We ran BEEF-vdW on the point defect In_{Mg} in tetragonal Mg2HfPd9 in P4/mmm (1 of 4 replaced) and found that its density of states within about 0.4 eV of the Fermi level is 0.751 states/eV per atom.
When orthorhombic LaScCu4 in Cmmm is calculated with N12, the density of states within about 0.4 eV of the Fermi level is 0.779 states/eV per atom.
When the neutral point defect V_{Cu} in orthorhombic Ni3Cu in Cmmm (32-atom supercell) is calculated with r2SCAN meta-GGA, the density of states within about 0.4 eV of the Fermi level is 1.066 states/eV per atom, the spin polarisation near the Fermi level is -68.45 %, the net spin moment of the cell is 15.16 μB and the largest spin moment on one atom is 0.772 μB.
We ran TM on trigonal Pd2NiTe6 in P-31m and found that its density of states within about 0.4 eV of the Fermi level is 0.495 states/eV per atom.